The reaction Ru(tmm)(CO)3 → Ru(tmm)(CO)2* + CO (Ru(tmm)(CO)3 = tricarbonyl(trimethylenemethane)ruthenium) at a full inhibitor layer of HCOOH (bound by HCOOH + OH* → CHO2* + H2O; 4.1 per nm²) on amorphous SiO2 surface with an OH density of 4.1 nm⁻² (1.45 nm² slab cell, gas phase at 10 Pa) was studied in transition-state theory on HSE06-D3(BJ)//r2SCAN+rVV10 (remark: not checked against measurements; one patch of a glass that a learned potential made; the separated products may be too high; the slab has a lower form; with estimated vibrations), where its −k_B d ln k_des/d(1/T) of the gaseous product at 250 °C equals 0.26 eV and its log10 of the first-order rate constant for desorption of the gaseous product in s⁻¹ at 250 °C equals 12.6.